trigonal copper gallium phosphide (Cu3Ga2P4) (P3m1)
functional: r2SCAN+rVV10
net magnetic moment: 0.0 μB per atom

rhombohedral Ca2Ge2O6(O2) (R3)
functional: r²SCAN
remark: the magnetic order is undecided
net magnetic moment: 0.1 μB per atom

triclinic manganese iron fluoride (MnFeF6) (P1)
functional: r2SCAN+U
net magnetic moment: 0.5 μB per atom

trigonal sodium calcium yttrium telluride (NaCaYTe3) (P3m1)
functional: r²SCAN
net magnetic moment: 0.0 μB per atom

orthorhombic dysprosium vanadium oxide (DyVO4) (Cmc2_1)
functional: r²SCAN
remark: 4f moments left out
net magnetic moment: 0.0 μB per atom

orthorhombic Zr3BN5 (Pbam)
functional: r²SCAN
net magnetic moment: 0.0 μB per atom

tetragonal Cu2GeO4 (I4_1/a)
functional: HSE06+D3
net magnetic moment: 0.0 μB per atom

tetragonal iron aluminum silicide (FeAlSi) (P4/nmm)
functional: r²SCAN
net magnetic moment: 0.0 μB per atom

monoclinic cobalt zinc antimonide (Co2Zn3Sb4) (P2_1/c)
functional: r2SCAN+rVV10
net magnetic moment: 0.0 μB per atom

monoclinic GaSi3N5 (Pm)
functional: r²SCAN
net magnetic moment: 0.0 μB per atom

rhombohedral calcium vanadium oxide (Ca4V3O7) (R-3)
functional: r2SCAN+U
net magnetic moment: 0.0 μB per atom

Mn6Ru2C (I4/mmm)
functional: r²SCAN
net magnetic moment: 0.7 μB per atom

CrNiAg2 (I4/mmm)
functional: r²SCAN
net magnetic moment: 0.0 μB per atom

iron pyrite (FeS2)
functional: r²SCAN
net magnetic moment: 0.0 μB per atom

monoclinic praseodymium zinc manganese nitride (PrZn3MnN4) (C2/m)
functional: r²SCAN
remark: 4f moments left out
net magnetic moment: 0.0 μB per atom

IrO3 (Cmcm)
functional: r2SCAN+rVV10
remark: the magnetic order is undecided
net magnetic moment: 0.0 μB per atom

SrCaNd2Co4 (P3m1)
functional: r²SCAN
remark: 4f moments left out
net magnetic moment: 0.1 μB per atom

FeScSe3 (Cmme)
functional: r2SCAN+rVV10
net magnetic moment: 0.0 μB per atom

CoInIrS4 (Imma)
functional: r2SCAN+rVV10
net magnetic moment: 0.0 μB per atom

monoclinic yttrium copper magnesium sulfide (Y2Cu2MgS5) (C2/c)
functional: r2SCAN+rVV10
net magnetic moment: 0.0 μB per atom

monoclinic LiInAlSi2N5 (P2_1)
functional: HSE
net magnetic moment: 0.0 μB per atom

monoclinic KMnMoO4F (C2/c)
functional: r²SCAN
net magnetic moment: 0.0 μB per atom

triclinic mercury thorium selenide (HgThSe4) (P-1)
functional: r2SCAN+rVV10
net magnetic moment: 0.0 μB per atom

tetragonal Fe-Ir compound Fe4Ir (I4/m)
functional: r²SCAN
net magnetic moment: 2.4 μB per atom

orthorhombic Ti4O5N (I2_12_12_1)
functional: r²SCAN
net magnetic moment: 0.3 μB per atom

hexagonal Al4SiC4
functional: r²SCAN
net magnetic moment: 0.0 μB per atom

Mg5Cd2Fe2S10 (P-3m1)
functional: r2SCAN+rVV10
net magnetic moment: 0.0 μB per atom

orthorhombic Co-Sn compound CoSn4 (Ccce)
functional: r²SCAN
remark: the magnetic order is undecided
net magnetic moment: 0.0 μB per atom

cubic V-Re compound VRe (Pm-3m)
functional: r²SCAN
net magnetic moment: 0.0 μB per atom

monoclinic Zn3TeS2 (Cc)
functional: r²SCAN
net magnetic moment: 0.0 μB per atom

orthorhombic indium ruthenium oxide (InRuO4) (Cmmm)
functional: r²SCAN
net magnetic moment: 0.0 μB per atom

orthorhombic molybdenum cobalt palladium phosphide (MoCoPd3P5) (Pbca)
functional: r2SCAN+rVV10
net magnetic moment: 0.0 μB per atom